DFT results

formula & space group & case & method & true compressive stress at 10% compression [GPa] & true compressive stress at 12% compression [GPa] \\
\hline
ZnO (zinc oxide) & P6$_3$mc & wurtzite phase, under uniaxial compressive stress in the [0001] direction & r²SCAN & 7.38 & 5.84 \\